Calculated properties

At the r2SCAN+rVV10 with HSE06 band edges level, SrIn2P2(10-10) [P63/mmc] on a BaCu4S3(011) [Cmcm] substrate shows a valence band discontinuity ΔE_v (positive if higher in SrIn2P2) of 1.10 eV and a conduction band discontinuity ΔE_c (positive if higher in SrIn2P2) of 1.23 eV. At the r2SCAN+rVV10 level, SrZrO3(100) [Pm-3m]/TeO2(101) [P41212] shows an interface separation energy of 1.28 J m⁻², a shortest film–substrate distance of 2.00 Å and an interface dipole potential step ΔV of -0.644 eV. At the r2SCAN+rVV10 level, P41212 MgAs4(100) on R3m BaTiO3(11-20) shows an interface separation energy of 0.715 J m⁻², a shortest film–substrate distance of 2.07 Å and an interface dipole potential step ΔV of 0.585 eV. According to r2SCAN+rVV10, Pt2Ge(10-10) [P-62m]/Pd4S(100) [P-421c] has an interface separation energy of 3.23 J m⁻², a shortest film–substrate distance of 2.39 Å and a V_CPD of 0.227 eV.